Simulation summary

With LAK on r²SCAN geometries, we obtain for heavily doped InGaZnO4 (R3m) in which 3.1×10²¹ lutetium atoms per cm³ replace 25% of the zinc atoms (crystal with Ga and Zn in separate layers, periodic array of neutral dopants, at the undoped r2SCAN lattice, no spin-orbit coupling) (remark: not checked against measurements) a Fermi level above the conduction band edge (undoped host with as many electrons in jellium) of 1.961 eV.

With a collision-limit estimate on CCSD(T)//PBE0-D3(BJ) with Lindemann falloff, we obtain for the gas-phase reaction BHBr2 → BBr2 + H (remark: not checked against measurements) a log10 of an upper bound on the rate constant in s⁻¹ (300 °C, in 100 Pa of N2) of -26.5.

With r²SCAN-D4//ωB97X-D3(BJ), we obtain for the gas-phase dissociative ionization e⁻ + AsH2(NHtBu) → AsH(NHtBu)⁺ + H + 2 e⁻ (remark: not checked against measurements) a thermochemical threshold energy at 0 K of 9.50 eV.

Calculations on C2H5(ads) → CH3(ads) + CH2(ads) on Ru(10-11) with rev-vdW-DF2 yield a C-C distance in the transition state (breaking bond) of 2.05 Å, a magnitude of the transition state's imaginary frequency (rigid slab) of 523 cm-1, a net Bader charge on the adsorbate in the transition state of -0.37 e and a zero-point correction to the forward barrier of -0.09 eV.

With transition-state theory on r²SCAN+rVV10, we obtain for the reaction Ge (second layer) + Si (top layer) → Ge (top layer) + Si (second layer) (direct exchange between the top two layers; the two bonded atoms swap places directly, with no adatom or vacancy to help) on Cl-covered Si(001)-2×1 (2.36 nm² cell) (remark: not checked against measurements) a log10 of the rate constant of crossing the barrier in s⁻¹ (400 °C) of -13.2, a log10 of the rate constant of crossing the barrier in s⁻¹ (600 °C) of -7.0, a log10 of the rate constant of crossing the barrier in s⁻¹ (800 °C) of -3.2 and a log10 of the rate constant of crossing the barrier in s⁻¹ (1000 °C) of -0.6.

With r²SCAN-D4/SMD//B3LYP-D4 with no outer waters, we obtain for [MoO4]²⁻(aq) + C6H5NO2(aq) ⇌ [MoO3(C6H4NO2)(OH)]²⁻(aq) (ligand, in any protonation state: picolinate) (remark: not checked against measurements, and ωB97M-V/SMD's mean absolute error on binding constants is 8.1 log units) a log10 of the equilibrium constant at 25 °C of -1.9.

With HSE06 hybrid DFT, we obtain for O vacancy with 2 added H atoms near the amorphous HfO2/amorphous In3GaZn2O8 interface (6.4 Å into the amorphous In3GaZn2O8 from interface 1) (remark: one site in one model; a lower structure may be missing; not checked against measurements) a binding energy (positive if bound) relative to 2 free H atoms (charge +2 before and after) of 4.49 eV.

With harmonic transition-state theory on r²SCAN+rVV10//rev-vdW-DF2, we obtain for SiClCH3(ads) → CH3(ads) + SiCl(ads) on ZrSi2(021) (Si termination, axis order c < a < b) (remark: the same calculation in rev-vdW-DF2 missed its lab check on barriers) a log10 of the forward rate constant in s⁻¹ (200 °C) of -2.8, a log10 of the forward rate constant in s⁻¹ (300 °C) of -0.1, a log10 of the forward rate constant in s⁻¹ (400 °C) of 1.8 and a log10 of the backward rate constant in s⁻¹ (300 °C, per site at unit coverages) of -5.4.

Calculations on the substitutional Ag-Cl pair (both on Cu sites) in cubic Cu (Fm-3m) (108-site supercell, 3.50 Å apart, on lattice sites 3.57 Å apart, sharing 4 host neighbours) with r2SCAN meta-GGA yield a change in the relaxation volume on pairing of 0.0 Å³, a largest displacement of a host atom of 0.14 Å, a Bader charge of Ag of -0.19 e, a shortest Ag-Cu distance of 2.59 Å, a displacement of Ag off the lattice site of 0.00 Å and a Bader charge of Cl of -0.61 e.

With RPBE + transition-state theory with r²SCAN vibrations, we obtain for orthorhombic calcium silicide CaSi (Cmcm) (stoichiometric crystal) (remark: the same calculation in r2SCAN missed its lab check on diffusion in compounds; a lower path may exist) a Arrhenius activation energy at 300 °C of the net-transport (not tracer) diffusivity of Ca (along a) of 2.40 eV, a log10 of the net-transport (not tracer) diffusivity of Ca in cm²/s at 100 °C (along a) of -33.1, a log10 of the net-transport (not tracer) diffusivity of Ca in cm²/s at 300 °C (along a) of -21.8 and a log10 of the net-transport (not tracer) diffusivity of Ca in cm²/s at 400 °C (along a) of -18.7.

Calculations on a defect pair of interstitial O and interstitial O (O_i–O_i) in 4H-CSi (P63mc) (4H polytype, charge -1, spin 1/2, about C1 symmetry, nucleus: O with 1 C at 1.42 Å and 2 Si at 1.63 to 2.10 Å, part of the defect, 3.0 Å from the atom with the most spin) with r²SCAN on HSE06 geometries (remark: this charge is never the stable one) yield a quadrupole coupling eQVzz/h of ¹⁷O of -7.75 MHz and a net spin on the atom (in its Voronoi cell) of 0.000 electrons.

With scalar-relativistic LDA, we obtain for a pair of neutral Ti and Os atoms in vacuum (lowest electronic state found, relative to the separate atoms) (remark: not checked against measurements) an interaction energy (0.7 Å apart) of 657.0 eV, an interaction energy (0.8 Å apart) of 370.3 eV and an interaction energy (0.9 Å apart) of 211.8 eV.

With r²SCAN+rVV10, we obtain for a Cl atom (in ClSi; bonded to Si) of reacted SiCl2 (split into ClSi (on Ir) and Cl (on Ir)) on clean Ir(111) surface (coverage 0.98 per nm²) (remark: other products may be lower) a bond length Cl-Si of 2.02 Å and a height above the adsorbate-free surface's top heavy atom of 3.7 Å.

Calculations on the O atom (of those within 4 Å) whose 1s level changes most at an O vacancy (charge +2) in amorphous In-Ga-Zn oxide (In:Ga:Zn = 2:1:1) with r²SCAN ΔSCF (remark: not checked against measurements; a learned potential made the glass; without the cell's charged background, about 0.2 eV higher per unit of positive charge; some sites aren't minima in HSE06; some sites include a lasting rearrangement of the glass) yield a core-level O 1s binding-energy shift (relative to its element's mean in the defect-free film, mean over the 5 sites where it's bonded to 1 In, 1 Ga and 1 Zn) of 0.32 eV.

With r²SCAN+rVV10 on rescaled rev-vdW-DF2 geometries, we obtain for W in place of one Sc atom 2.6 Å below the Sc-terminated ScSi(010) surface (axes c < a < b) (remark: the same calculation in rev-vdW-DF2 missed its lab check on pure metals; run without spin, though it may be magnetic) a substitution energy (W taken from solid W, Sc returned to solid Sc) of 2.43 eV.

Calculations on gaseous MoCl4(OiPr) (name: tetrachloro(isopropoxo)molybdenum) with r²SCAN-D4//ωB97X-D3(BJ) (remark: not checked against measurements) yield a vertical ionization energy of 8.28 eV, a vertical electron affinity of 2.68 eV, an adiabatic electron affinity of 3.30 eV and an anion vertical detachment energy of 3.47 eV.

With r²SCAN+rVV10, we obtain for Na on the In site (NaIn) in zinc-blende InSb (remark: this charge state isn't settled) a Bader charge of the Na atom (defect charge 0) of 0.81 e and a Bader charge of the Na atom (defect charge -2) of 0.81 e.

Calculations on the ligand transfer F* + Sn(acac)2 → acac* + SnF(acac), which hands acac to a top Al atom (originally bonded to 4 F and 2 O) on a-AlOF (1.39 nm² cell) with r²SCAN+rVV10 (remark: not checked against measurements; one site of one small amorphous model; the starting site has a lower form) yield an adsorption energy before reaction (negative if bound) of -1.91 eV, a reaction energy (from the separated reactants to the adsorbed products, before desorption) of 0.21 eV and a reaction energy (from the separated reactants to the separated products, in the surface's lowest form found) of -0.91 eV.

With r²SCAN+rVV10, we obtain for the reaction Si-C + HF → Si-F + H-C of one molecule with one Si-C bond in amorphous SiBCN with 8% H (modelled as Si28B24N54C8H10) (at one 1.9 Å bond picked as typical, with the attacked Si bonded to 3 N and 1 C, and the leaving C to 2 B and 2 Si at angles of 99°, 107° and 119° to the bond, in the product) (remark: the glass is a bond-switching model; other bonds change too; the molecule splits at another bond first) a distance from the attacked Si to the leaving C of 3.82 Å, a distance from the attacked Si to the molecule's F of 1.57 Å, a distance from the molecule's F to the transferred H of 3.41 Å and a distance from the leaving C to the transferred H of 1.10 Å.

With B2GP-PLYP-D3(BJ)//ωB97X-D3(BJ), we obtain for the gas-phase dissociative electron attachment e⁻ + CF3CF2CH3 → CH3CF2⁻ + CF3 (parent molecule: 1,1,1,2,2-pentafluoropropane) (remark: not checked against measurements) a thermochemical threshold energy at 0 K of 3.36 eV.

Calculations on a near-interface N dangling bond with mixed back bonds (two Si, one Al) for Si3N4 on polar-oriented Al0.25Ga0.75N (1.2 Å into the amorphous Si3N4 from interface 1, the metal face, (0001), of Al0.25Ga0.75N against Si3N4, total charge 0, reaction: N• + H2 → N-H + H) with r2SCAN meta-GGA (remark: one path at one site in one model; the released atom ends up bonded, not free; an end point may not be fully relaxed; not checked against measurements) yield a reverse barrier of 0.57 eV.

With one-shot HSE06 on r²SCAN+rVV10 orbitals and geometries, we obtain for a freestanding HfO2 membrane with (111) faces and 3 cation layers, derived from the polar oIII polymorph (Pca2_1) (polar axis c, 1×2 cell, with 1 × (O²⁻ added on the positive face and O²⁻ taken off on the negative face) per 90 Å² cell) (remark: this method missed its lab check; the k-mesh can miss a band edge) an ionisation energy (from the bulk band edge, polarization's positive face) of 8.24 eV and an ionisation energy (from the bulk band edge, polarization's negative face) of 8.03 eV.

With r2SCAN meta-GGA, we obtain for 3C-SiC (F-43m) with As on 0.926% of the C sites (4.5×10²⁰ cm⁻³) (periodic array of neutral dopants, at the undoped r2SCAN lattice) (remark: the same calculation in HSE06 missed its lab check) a change from spin-orbit coupling in the optical effective mass (undoped host with as many electrons in rigid bands) of 0.0 %.

With ωB97X-D3(BJ), we obtain for gaseous WCp(NO)⁻ (quartet, anion of: (cyclopentadienyl)(nitrosyl)tungsten) a Hirshfeld charge on the W atom of 0.01 e, a Hirshfeld charge on the cyclopentadienyl ligand of -0.37 e, a Hirshfeld charge on the nitrosyl ligand of -0.63 e, a Hirshfeld spin population on the W atom of 2.62, a Hirshfeld spin population on the cyclopentadienyl ligand of 0.42 and a Hirshfeld spin population on the nitrosyl ligand of -0.04.

Calculations on CH3 adsorbed on the N-terminated (10-11) surface of ε-TaN with rev-vdW-DF2 yield a shortest bond from adsorbate C to surface Ta of 2.18 Å and a longest C-H bond length within the adsorbate of 1.11 Å.

Calculations on an interstitial Cu in organosilicate glass (SiCOH), CH3/Si = 1/3 (mean over cells' lowest sites) with PBEsol on r²SCAN geometries (remark: not checked against measurements; the glass is a bond-switching model) yield a transition level above valence band (+1/-1) of 3.80 eV.

Calculations on a Zn atom (bonded to 4 O; 3.84 Å from the defect) at an O vacancy (charge +2; the missing O was bonded to 2 In and 1 Ga; nearest metals In at 2.1 Å, In at 2.5 Å, Ga at 2.6 Å, Ga at 3.2 Å and Zn at 3.6 Å) in InGaZnO4 in a low-density amorphous state at 5.53 g/cm³ with LAK on r²SCAN geometries (remark: such values missed their lab check; a learned potential made the glass; includes a lasting rearrangement of the glass; the sign means little, as η is near 1) yield a quadrupole coupling C_Q of ⁶⁷Zn of 17.6 MHz.

Calculations on the appearance of Cl⁺ from gaseous SnCl2(OH2) under electron impact (co-products: SnCl(OH2) + 2 e⁻) with ωB97M-V//ωB97X-D3(BJ) (remark: not checked against measurements) yield a thermochemical threshold energy at 0 K of 17.16 eV.

With r2SCAN meta-GGA, we obtain for a Zn atom (bonded to 4 O; 3.92 Å from the defect) at an O vacancy (charge 0; the missing O was bonded to 2 In and 2 Zn; nearest metals Zn at 1.7 Å, In at 1.8 Å, In at 2.5 Å, Zn at 2.6 Å and Zn at 3.5 Å) in a-InGaZnO (In:Ga:Zn = 1:1:2) (remark: such values missed their lab check; a learned potential made the glass) a quadrupole coupling C_Q of ⁶⁷Zn of 20.3 MHz and a field-gradient asymmetry η of 0.13.

With PBEsol + defect scattering theory, we obtain for Cr on Si's site in CoSi2 (Fm-3m) (remark: not checked against measurements) a residual resistivity in the dilute limit of 13.9 μΩ cm per at.%.

With r²SCAN on r²SCAN+rVV10 geometries, we obtain for intact adsorbed HNMe2 on clean (010) face of orthorhombic NiSi (Pnma, shortest axis b) (coverage 0.89 per nm²) (remark: the thin slab distorts; the surface is metastable, as it has a lower form) a work function with the adsorbate of 3.71 eV.

Calculations on SiGe (F-43m) at 6.25% Bi occupancy of the Si site (1.5×10²¹ Bi atoms per cm³) (ordered alloy, periodic array of neutral dopants, at the undoped r2SCAN lattice, no spin-orbit coupling) with LAK on r²SCAN geometries (remark: the same calculation in HSE06 missed its lab check; the sampled k-points may miss some valleys) yield an optical effective mass (undoped host with as many electrons in jellium) of 0.406 m_e and a unscreened plasma energy (undoped host with as many electrons in jellium) of 2.23 eV.